{"compound": "rock-salt BaSe", "space_group": "Fm-3m", "system": "(110) surface, 9.4 Å film", "method": "HSE06@PBE", "ionization energy [eV]": 4.57, "experiment": "BaSe (cubic, Fm-3m): ionisation energy 4.7 eV (298 K, photoelectric threshold)"}
{"compound": "cubic SrSi2 (001) surface", "space_group": "P4_332, No. 212", "system": "thickness t = 4.9 Å", "method": "r²SCAN+D4", "surface energy [J/m2]": 0.97}
{"compound": "rhombohedral Ga2O3", "space_group": "R-3, No. 148", "method": "HSE06@PBE", "calculated smallest direct gap [eV]": 4.222, "experiment": "Ga2O3 (β, C2/m): smallest direct gap 4.9 eV (ARPES)"}
{"compound": "HfTaNbC3", "space_group": "Imm2", "system": "(010) surface, 6.7 Å film", "method": "PBEsol", "mean distance to the nearest neighbour [Å]": 2.176, "distance between the film's outermost nuclei [Å]": 4.596, "shortest distance between two atoms [Å]": 2.079}
{"compound": "rhombohedral Zn3AlGaO6", "space_group": "R3m, No. 160", "system": "neutral Zn self-interstitial (Zn_i), 33-atom cell, chemical potentials of the pure elements", "method": "PBE", "formation energy [eV]": 3.34}
{"compound": "lonsdaleite (C)", "space_group": "P6_3/mmc, No. 194", "system": "(10-11) surface plane, film thickness: 6.8 Å, termination: H", "method": "PBE", "ionization energy [eV]": 3.52}
{"compound": "rock-salt SrTe", "space_group": "Fm-3m", "method": "PBEsol", "volume [Å³/atom]": 36.0}
{"compound": "trigonal ordered Sn0.25Ge0.375Si0.375", "space_group": "P3m1, No. 156", "method": "PBE", "formation energy [eV/atom]": 0.10}
{"compound": "Mg2Hf2ZrTiO10", "space_group": "Cm", "method": "LDA", "remark": "doubtful: it includes the strain energy of another functional's geometry", "formation energy [eV/atom]": -3.53}
{"compound": "tetragonal KLaTi2O6", "space_group": "I-42m, No. 121", "method": "PBE", "formation energy [eV/atom]": -3.03}
{"compound": "tetragonal PdNiGe (100) surface", "space_group": "P4/nmm, No. 129", "system": "thickness t = 9.1 Å", "method": "PET-OMAD-S (machine-learned potential)", "surface energy [J/m2]": 1.68}
{"compound": "monoclinic Al5GeH18", "space_group": "C2, No. 5", "system": "large pair separation", "method": "PBEsol", "calculated widest gap near the Fermi level [eV]": 1.055, "calculated gap between filled and empty levels [eV]": 1.055}